DFT results

Compound, Case, Functional, Zero-point energy correction [eV], min. harmonic vib. freq. [1/cm], max. harmonic vib. freq. [1/cm]
gaseous HfCl(OH)2, name: chlorodihydroxohafnium, ωB97X-D3(BJ), 0.705, 56, 4023
gaseous Mg(O2CH)⁺, "singlet, cation of: (formato)magnesium", ωB97X-D3(BJ), 0.665, 351, 3158